Compound & Space group & Functional & Remark & Excess enthalpy over a mechanical mixture of Fm3̄m CaS and Fm3̄m CaTe [meV/atom] \\
\hline
Ca2 S1 Te1 & P4/mmm & revPBE & doubtful: it includes the strain energy of another functional's geometry & 109.7 \\
Ca4TeS3 & Pm-3m & LDA & doubtful: it includes the strain energy of another functional's geometry & 97.72 \\